{"compound": "ordered InSe₀.₂₅S₀.₇₅", "space_group": "P1", "system": "biaxially strained by +1.5% in the (001) plane", "method": "r²SCAN+D4", "remark": "doubtful", "effective mass of electrons [m0]": 0.29}